{"compound": "hydroxylated monoclinic HfO2(-111) surface (2.3 terminal OH/nm², 2.3 bridging OH/nm²)", "system": "Cl atom (in Cl5W; bonded to W, and to Hf of the surface) of reacted WCl6 (split into Cl5W (on Hf and O) and Cl (on Hf)), coverage 0.76 per nm²", "method": "r2SCAN ΔSCF on r2SCAN+rVV10 geometries", "remark": "not checked against measurements; other products may be lower", "core-level Cl 2p3/2 binding-energy shift (relative to Cl bonded to W in gaseous WCl6) [eV]": -1.64, "initial-state part of the Cl 2p3/2 shift (relative to Cl bonded to W in gaseous WCl6) [eV]": -0.84, "final-state (screening) part of the Cl 2p3/2 shift (relative to Cl bonded to W in gaseous WCl6) [eV]": -0.80}